DFT results

Compound  Symmetry  System  Method  WF [eV]
(110)-oriented AgPd₄Ca surface  No. 216  2 Pd termination above CaPd₂Ag  r2SCAN  4.36
(001)-oriented Cr₂SrAs₂ surface  No. 139  a half-occupied layer of Sr termination above As  r2SCAN  1.86
ErCu4Al8  I4/mmm  (110) surface, ending in ErCu2 over 2 Al  r2SCAN  3.49
(011)-oriented UAuRbSe₃ surface  No. 63  Au termination above Se  r2SCAN+rVV10  4.65